First-principles data

compound, symmetry, functional, remark, result
Na₃LiMo₂O₈·6H₂O, #161, r²SCAN, -, 11 component of the elastic stiffness tensor in Voigt notation 53.6 GPa; 12 component of the elastic stiffness tensor in Voigt notation 20.4 GPa; 13 component of the elastic stiffness tensor in Voigt notation 19.4 GPa; 33 component of the elastic stiffness tensor in Voigt notation 56.6 GPa; 44 component of the elastic stiffness tensor in Voigt notation 14.4 GPa; 14 component of the elastic stiffness tensor in Voigt notation -2.4 GPa
Y₂Pt₃AlSi₄, #115, r²SCAN, -, 11 component of the elastic stiffness tensor in Voigt notation 212 GPa; 12 component of the elastic stiffness tensor in Voigt notation 89.9 GPa; 13 component of the elastic stiffness tensor in Voigt notation 141 GPa; 33 component of the elastic stiffness tensor in Voigt notation 209 GPa; 44 component of the elastic stiffness tensor in Voigt notation 67.1 GPa; 66 component of the elastic stiffness tensor in Voigt notation 55.8 GPa
Y₃ONS₂, #12, r²SCAN, -, 44 component of the elastic stiffness tensor in Voigt notation 56.5 GPa; 55 component of the elastic stiffness tensor in Voigt notation 37.3 GPa; 66 component of the elastic stiffness tensor in Voigt notation 60.1 GPa; 15 component of the elastic stiffness tensor in Voigt notation 8.7 GPa; 25 component of the elastic stiffness tensor in Voigt notation 3.8 GPa; 35 component of the elastic stiffness tensor in Voigt notation 18.1 GPa
BaSe₂F₁₀, #15, r²SCAN+rVV10, -, 44 component of the elastic stiffness tensor in Voigt notation 22.6 GPa; 55 component of the elastic stiffness tensor in Voigt notation 13.8 GPa; 66 component of the elastic stiffness tensor in Voigt notation 10.4 GPa; 15 component of the elastic stiffness tensor in Voigt notation -1.3 GPa; 25 component of the elastic stiffness tensor in Voigt notation -0.7 GPa; 35 component of the elastic stiffness tensor in Voigt notation 1.0 GPa
C24H32FeN8O4, P-1, r²SCAN+rVV10, -, 24 component of the elastic stiffness tensor in Voigt notation -1.6 GPa; 25 component of the elastic stiffness tensor in Voigt notation -0.5 GPa; 26 component of the elastic stiffness tensor in Voigt notation -4.7 GPa; 34 component of the elastic stiffness tensor in Voigt notation 11.6 GPa; 35 component of the elastic stiffness tensor in Voigt notation 1.3 GPa; 36 component of the elastic stiffness tensor in Voigt notation 1.2 GPa
Zn3GeTe2F6, C2, r²SCAN, -, 11 component of the elastic stiffness tensor in Voigt notation 66.4 GPa; 12 component of the elastic stiffness tensor in Voigt notation 31.3 GPa; 13 component of the elastic stiffness tensor in Voigt notation 29.0 GPa; 22 component of the elastic stiffness tensor in Voigt notation 74.8 GPa; 23 component of the elastic stiffness tensor in Voigt notation 37.4 GPa; 33 component of the elastic stiffness tensor in Voigt notation 84.6 GPa
Mg₂Zr₂Ti, #139, r²SCAN, -, 11 component of the elastic stiffness tensor in Voigt notation 148 GPa; 12 component of the elastic stiffness tensor in Voigt notation 24.1 GPa; 13 component of the elastic stiffness tensor in Voigt notation 40.1 GPa; 33 component of the elastic stiffness tensor in Voigt notation 105 GPa; 44 component of the elastic stiffness tensor in Voigt notation 54.1 GPa; 66 component of the elastic stiffness tensor in Voigt notation 17.4 GPa
Y₂GeO₅, #14, r²SCAN, -, 11 component of the elastic stiffness tensor in Voigt notation 215 GPa; 12 component of the elastic stiffness tensor in Voigt notation 117 GPa; 13 component of the elastic stiffness tensor in Voigt notation 44.1 GPa; 22 component of the elastic stiffness tensor in Voigt notation 269 GPa; 23 component of the elastic stiffness tensor in Voigt notation 93.4 GPa; 33 component of the elastic stiffness tensor in Voigt notation 190 GPa
TiPt₂Zn, #59, r²SCAN, -, 11 component of the elastic stiffness tensor in Voigt notation 340 GPa; 12 component of the elastic stiffness tensor in Voigt notation 98.9 GPa; 13 component of the elastic stiffness tensor in Voigt notation 169 GPa; 22 component of the elastic stiffness tensor in Voigt notation 412 GPa; 23 component of the elastic stiffness tensor in Voigt notation 131 GPa; 33 component of the elastic stiffness tensor in Voigt notation 333 GPa
Fe₅CoSi₂, #115, r²SCAN, -, 11 component of the elastic stiffness tensor in Voigt notation 337 GPa; 12 component of the elastic stiffness tensor in Voigt notation 56.5 GPa; 13 component of the elastic stiffness tensor in Voigt notation 163 GPa; 33 component of the elastic stiffness tensor in Voigt notation 248 GPa; 44 component of the elastic stiffness tensor in Voigt notation 147 GPa; 66 component of the elastic stiffness tensor in Voigt notation 31.1 GPa
Ti₃GaO, #63, r²SCAN, -, 44 component of the elastic stiffness tensor in Voigt notation 67.9 GPa; 55 component of the elastic stiffness tensor in Voigt notation 114 GPa; 66 component of the elastic stiffness tensor in Voigt notation 148 GPa
Ti₃Nb₃Ge₄, #38, r²SCAN, -, 11 component of the elastic stiffness tensor in Voigt notation 237 GPa; 12 component of the elastic stiffness tensor in Voigt notation 101 GPa; 13 component of the elastic stiffness tensor in Voigt notation 101 GPa; 22 component of the elastic stiffness tensor in Voigt notation 308 GPa; 23 component of the elastic stiffness tensor in Voigt notation 119 GPa; 33 component of the elastic stiffness tensor in Voigt notation 314 GPa
Zn₂NiV₃O₈, #5, r²SCAN+U, -, 46 component of the elastic stiffness tensor in Voigt notation 16.4 GPa
Cd₃PI₂Br, #6, r²SCAN+rVV10, -, 11 component of the elastic stiffness tensor in Voigt notation 44.4 GPa; 12 component of the elastic stiffness tensor in Voigt notation 15.0 GPa; 13 component of the elastic stiffness tensor in Voigt notation 10.3 GPa; 22 component of the elastic stiffness tensor in Voigt notation 45.7 GPa; 23 component of the elastic stiffness tensor in Voigt notation 17.2 GPa; 33 component of the elastic stiffness tensor in Voigt notation 27.8 GPa
CoPSe, P21/c, r²SCAN, -, 11 component of the elastic stiffness tensor in Voigt notation 289 GPa; 12 component of the elastic stiffness tensor in Voigt notation 51.4 GPa; 13 component of the elastic stiffness tensor in Voigt notation 55.0 GPa; 22 component of the elastic stiffness tensor in Voigt notation 348 GPa; 23 component of the elastic stiffness tensor in Voigt notation 48.7 GPa; 33 component of the elastic stiffness tensor in Voigt notation 310 GPa
DyNiGa, Pnma, r²SCAN, -, 11 component of the elastic stiffness tensor in Voigt notation 142 GPa; 12 component of the elastic stiffness tensor in Voigt notation 48.4 GPa; 13 component of the elastic stiffness tensor in Voigt notation 78.6 GPa; 22 component of the elastic stiffness tensor in Voigt notation 171 GPa; 23 component of the elastic stiffness tensor in Voigt notation 103 GPa; 33 component of the elastic stiffness tensor in Voigt notation 140 GPa
Dy2CoSi2, C2/m, r²SCAN, -, 46 component of the elastic stiffness tensor in Voigt notation 1.9 GPa
Pd₂PtTe₆, #12, r²SCAN+rVV10, elastically unstable, 46 component of the elastic stiffness tensor in Voigt notation 12.6 GPa
SrLaPt₂In₄, #38, r²SCAN, -, 44 component of the elastic stiffness tensor in Voigt notation 20.6 GPa; 55 component of the elastic stiffness tensor in Voigt notation 30.4 GPa; 66 component of the elastic stiffness tensor in Voigt notation 61.0 GPa
CoP4O12, P-1, r²SCAN+U, -, 11 component of the elastic stiffness tensor in Voigt notation 61.2 GPa; 12 component of the elastic stiffness tensor in Voigt notation 8.6 GPa; 13 component of the elastic stiffness tensor in Voigt notation -3.8 GPa; 22 component of the elastic stiffness tensor in Voigt notation 30.8 GPa; 23 component of the elastic stiffness tensor in Voigt notation -0.2 GPa; 33 component of the elastic stiffness tensor in Voigt notation 48.5 GPa
C₃H₉N₃O₃, #2, r²SCAN+rVV10, -, 11 component of the elastic stiffness tensor in Voigt notation 37.2 GPa; 12 component of the elastic stiffness tensor in Voigt notation 30.2 GPa; 13 component of the elastic stiffness tensor in Voigt notation 4.6 GPa; 22 component of the elastic stiffness tensor in Voigt notation 39.1 GPa; 23 component of the elastic stiffness tensor in Voigt notation 3.3 GPa; 33 component of the elastic stiffness tensor in Voigt notation 18.7 GPa
MnSb₂S₄, #62, r²SCAN, -, 44 component of the elastic stiffness tensor in Voigt notation 19.6 GPa; 55 component of the elastic stiffness tensor in Voigt notation 16.7 GPa; 66 component of the elastic stiffness tensor in Voigt notation 32.4 GPa
CsFe(SO₄)₂, #147, r²SCAN+U, -, 15 component of the elastic stiffness tensor in Voigt notation -0.8 GPa
Mg₂PdPt, #65, r²SCAN, -, 44 component of the elastic stiffness tensor in Voigt notation 77.2 GPa; 55 component of the elastic stiffness tensor in Voigt notation 57.6 GPa; 66 component of the elastic stiffness tensor in Voigt notation 79.1 GPa
Bi3GaS6, Cmc21, r²SCAN+rVV10, -, 11 component of the elastic stiffness tensor in Voigt notation 98.4 GPa; 12 component of the elastic stiffness tensor in Voigt notation 32.3 GPa; 13 component of the elastic stiffness tensor in Voigt notation 56.1 GPa; 22 component of the elastic stiffness tensor in Voigt notation 88.1 GPa; 23 component of the elastic stiffness tensor in Voigt notation 44.1 GPa; 33 component of the elastic stiffness tensor in Voigt notation 101 GPa
Sr₆V₉O₂S₂₂, #2, r²SCAN, -, 11 component of the elastic stiffness tensor in Voigt notation 109 GPa; 12 component of the elastic stiffness tensor in Voigt notation 23.7 GPa; 13 component of the elastic stiffness tensor in Voigt notation 35.2 GPa; 22 component of the elastic stiffness tensor in Voigt notation 80.1 GPa; 23 component of the elastic stiffness tensor in Voigt notation 29.2 GPa; 33 component of the elastic stiffness tensor in Voigt notation 103 GPa
rock-salt BaS, Fm-3m, r²SCAN+rVV10, -, 11 component of the elastic stiffness tensor in Voigt notation 106 GPa; 12 component of the elastic stiffness tensor in Voigt notation 17.1 GPa; 44 component of the elastic stiffness tensor in Voigt notation 18.6 GPa
V₂Co₃Ga, #65, r²SCAN, -, 44 component of the elastic stiffness tensor in Voigt notation 147 GPa; 55 component of the elastic stiffness tensor in Voigt notation 127 GPa; 66 component of the elastic stiffness tensor in Voigt notation 77.5 GPa
InPSe₃S, #1, r²SCAN+rVV10, -, 24 component of the elastic stiffness tensor in Voigt notation -0.9 GPa; 25 component of the elastic stiffness tensor in Voigt notation 0.2 GPa; 26 component of the elastic stiffness tensor in Voigt notation 2.2 GPa; 34 component of the elastic stiffness tensor in Voigt notation 1.9 GPa; 35 component of the elastic stiffness tensor in Voigt notation -1.8 GPa; 36 component of the elastic stiffness tensor in Voigt notation -0.7 GPa
CdGaPS, #160, r²SCAN, -, 11 component of the elastic stiffness tensor in Voigt notation 121 GPa; 12 component of the elastic stiffness tensor in Voigt notation 44.3 GPa; 13 component of the elastic stiffness tensor in Voigt notation 43.3 GPa; 33 component of the elastic stiffness tensor in Voigt notation 150 GPa; 44 component of the elastic stiffness tensor in Voigt notation 28.7 GPa; 14 component of the elastic stiffness tensor in Voigt notation -10.6 GPa
NiAl₂Cl₈, #15, r²SCAN+U+rVV10, -, 44 component of the elastic stiffness tensor in Voigt notation 8.2 GPa; 55 component of the elastic stiffness tensor in Voigt notation 14.2 GPa; 66 component of the elastic stiffness tensor in Voigt notation 7.7 GPa; 15 component of the elastic stiffness tensor in Voigt notation -9.3 GPa; 25 component of the elastic stiffness tensor in Voigt notation -0.5 GPa; 35 component of the elastic stiffness tensor in Voigt notation -7.3 GPa
Cu3Au-type Pt₃Cd, -, r²SCAN, -, 11 component of the elastic stiffness tensor in Voigt notation 259 GPa; 12 component of the elastic stiffness tensor in Voigt notation 187 GPa; 44 component of the elastic stiffness tensor in Voigt notation 73.8 GPa